- Cu7Al3 (C2/m), (110)-oriented surface, 14.3 Å slab: DFT-PBEsol electronic density of states near the Fermi level (within about 0.2 eV) 0.297 states/eV per atom
- SrRuIrSi2 (I-4m2): HSEsol electronic density of states near the Fermi level (within about 0.2 eV) 0.344 states/eV per atom
- Cu2SnP2 (P-3m1), (11-20)-oriented surface, 7.6 Å slab: rev-vdW-DF2 electronic density of states near the Fermi level (within about 0.2 eV) 0.471 states/eV per atom
- NiAl2, (100) thin film, ~8 Å slab cut parallel to {100} of the tetragonal parent structure, with In occupying the outermost Al sites: DFT-HSE06 (remark: doubtful) electronic density of states near the Fermi level (within about 0.2 eV) 0.214 states/eV per atom
- Mn2Te3 (P6_3/mcm), (10-11)-oriented surface, 6.1 Å slab: DFT-r2SCAN electronic density of states near the Fermi level (within about 0.2 eV) 0.474 states/eV per atom, spin polarisation near the Fermi level 10.77 %, maximum local spin moment 3.835 μ_B
- Ag4In (R-3m), (10-11)-oriented surface, 5.1 Å slab: DFT-r2SCAN electronic density of states near the Fermi level (within about 0.2 eV) 0.299 states/eV per atom
- Pt6Ni2Al, (001) thin film, about 8 Å thick, orientation given in the ordered crystal's axes, with rhodium in place of the outermost platinum: DFT-HSE06 electronic density of states near the Fermi level (within about 0.2 eV) 0.744 states/eV per atom
- ScZr2In3 (Cmmm), (010)-oriented surface, 13.3 Å slab: optB88-vdW electronic density of states near the Fermi level (within about 0.2 eV) 1.112 states/eV per atom